DFT results

(H3O)PbFe5(HSO4)6(SO4)6 in P1 | r²SCAN+U+rVV10 | ρ: 3.06 g cm⁻³ | energy relative to competing phases: 13 meV/atom
Zr₄ON in I4₁md | DFT-r2SCAN | ρ: 6.81 g cm⁻³ | energy relative to competing phases: 20 meV/atom | cohesive energy E_c: 6.72 eV per atom | density of states at the Fermi energy: 0.40 per eV per atom
TaS2 in Ama2 | r²SCAN+rVV10 | ρ: 6.67 g cm⁻³ | energy relative to competing phases: 10 meV/atom | cohesive energy E_c: 6.03 eV per atom; vs measured: TaS2 (2s, P63/mmc): density = 6.93 g/cm³ (x-ray); TaS2 (phase not stated): cohesive energy = 5.87 eV per atom
Mn₃FeZnAl₃ in P4mm | DFT-r2SCAN | ρ: 5.61 g cm⁻³ | energy relative to competing phases: 30 meV/atom | cohesive energy E_c: 3.56 eV per atom | density of states at the Fermi energy: 0.34 per eV per atom